Simulation summary

We ran DFT (r2SCAN) on the (100) surface plane of tetragonal LiFrPo (P4/nmm) (7.7 Å film) and found that its theoretical smallest direct gap is 1.715 eV.
We ran TASK on an atomically thin sheet of rhombohedral TiHf3S8 (R-3m) (2 layers) and found that its theoretical smallest direct gap is 1.339 eV.
When monoclinic Ca5As4P4 (C2/m) is calculated with hybrid DFT (HSE06), the theoretical smallest direct gap is 1.753 eV and the hole mass (harmonic mean over directions) is 0.597 m_e.
When the (11-20) surface plane of rhombohedral In2Zn2O5 (R3m) (6.9 Å film) is calculated with r2SCAN+D3(BJ)-ATM, the theoretical smallest direct gap is 1.296 eV.
We ran N12-SX on YInSe3 (P3m1) and found that its theoretical smallest direct gap is 1.522 eV and its hole mass (harmonic mean over directions) is 0.586 m_e.
When the (110) surface plane of cubic RhKRb2F6 (Fm-3m) (6.3 Å film) is calculated with DFT (r2SCAN), the theoretical smallest direct gap is 2.673 eV.
We ran DFT (PBEsol) on In2SeS (Pmn21) (remark: doubtful: it relaxed to a cell whose proportions differ from the given one's by over 8%) and found that its theoretical smallest direct gap is 1.234 eV.
We ran hybrid DFT (HSE06) on trigonal Mg2CaS3 (P-3m1) and found that its theoretical smallest direct gap is 4.497 eV and its hole mass (harmonic mean over directions) is 0.509 m_e.